{"compound": "BaNiSn₃", "space_group": "I4mm, No. 107", "method": "r2SCAN, with faces that a learned potential relaxed and DFT didn't", "E_f (5 nm NP, from slabs relaxed by MLIP, not DFT) [eV atom⁻¹]": -0.319}
{"compound": "EuPb₂Sb₂", "space_group": "P-3m1, No. 164", "system": "face: (0 0 1)", "method": "r2SCAN+rVV10, with faces that a learned potential relaxed and DFT didn't", "E_f (5 nm NP, from slabs relaxed by MLIP, not DFT) [eV atom⁻¹]": -0.403}
{"compound": "Ca₂ErCu₃", "space_group": "Amm2, No. 38", "system": "face: (0 0 1)", "method": "PBEsol, with faces that a learned potential relaxed and DFT didn't", "E_f (5 nm NP, from slabs relaxed by MLIP, not DFT) [eV atom⁻¹]": 0.050}
{"compound": "BaLaF₅", "space_group": "R-3m, No. 166", "method": "r2SCAN, with faces that a learned potential relaxed and DFT didn't", "E_f (5 nm NP, from slabs relaxed by MLIP, not DFT) [eV atom⁻¹]": -4.266}